| Crystal | Space group | System | Theory | Result |
|---|---|---|---|---|
| NaLi3H4 | Cmmm | - | DFT (r2SCAN) | donor level depth E_C − E_D (hydrogenic model) 35.15 meV; a_B* of a hydrogen-like donor 12.3 Å; total (electronic + ionic) dielectric constant ε_0 for screening of a point charge 16.3 |
| triclinic Ga2 H1 Pt4 Sb1 Te1 Zr4 | P1 | non-spin-polarized | DFT (r2SCAN) | calculated bandgap energy 0.48 eV |
| Na3B2H6(BH4) | Pm | - | DFT (r2SCAN) | heat of formation -0.34 eV/atom |
| hexagonal Ba1 Cu8 Sc1 | P6/mmm | - | DFT (r2SCAN) | magnetization M 0.00 μB per atom |
| orthorhombic Np1 O3 | Pnma | - | DFT (r2SCAN) | maximum local magnetic moment 0.94 μ_B; μ_0M_s 0.00 T; E(lowest non-FM order) − E(FM) -21 meV per magnetic atom |
| cubic Pd1 Y2 Zn1 | Fm3̄m | - | DFT (PBEsol) | average volume per atom 21.3 A^3/atom |
| hexagonal Al9 Ba1 Ir2 | P6/mmm | Hᵢ | DFT (r2SCAN) | binding energy of a single interstitial H atom 0.10 eV; lattice volume expansion due to a single hydrogen interstitial 3.0 Å³; difference in total cell magnetic moment (with minus without one interstitial H atom) 0.00 μ_B |
| orthorhombic As4 Ba3 Li4 | Immm | - | r2SCAN+rVV10 | volumetric mass density 4.65 g/cm^3; energy above the lowest-energy combination of other phases -7 meV atom⁻¹; crystal binding energy relative to isolated atoms 3.44 eV/atom |
| NbMoAs2S4 | P2/m | - | DFT (r2SCAN) | volumetric mass density 4.66 g/cm^3; energy above the lowest-energy combination of other phases 38 meV atom⁻¹; crystal binding energy relative to isolated atoms 4.49 eV/atom; DOS at the Fermi level 0.28 per eV per atom |
| CeCuAs2 | P4/nmm | - | r2SCAN+rVV10 | heat of formation -0.96 eV/atom |
| tetragonal As2 Nd1 Ni1 Ru1 | P4/nmm | - | DFT (r2SCAN) | volumetric mass density 8.80 g/cm^3; energy above the lowest-energy combination of other phases -15 meV atom⁻¹; DOS at the Fermi level 0.56 per eV per atom |
| monoclinic Cl6 Ir1 K3 | P2₁/c | - | hybrid DFT (HSE06) | calculated smallest direct gap 3.71 eV |